DFT results

## Mo3WTe2S2Se4 (Pm, no. 6), (2+2) SL
r2SCAN+D3(BJ) results
remark: doubtful
hole conductivity effective mass (directional harmonic mean): 0.789 m_0

## Al2SeSCl2 (Pm)
mTASK results
hole conductivity effective mass (directional harmonic mean): 0.889 m_0
median ħω of optical transitions: 10.29 eV

## IrSnSe (P21/c, no. 14)
DFT (r2SCAN) results
hole conductivity effective mass (directional harmonic mean): 0.345 m_0

## Ag2ScAlO4 (P2/m), 1 + 1 superlattice
hybrid DFT (HSE06) results
hole conductivity effective mass (directional harmonic mean): 0.857 m_0